Calculated properties

Task: estimate the r²SCAN+D4, for the best-conducting or the mean polarisation result for monoclinic ZrTe2S (P21/m, monoclinic).
Answer: lowest plasmon excitation energy (polarization-averaged or polarized along the best-conducting direction) 0.63 eV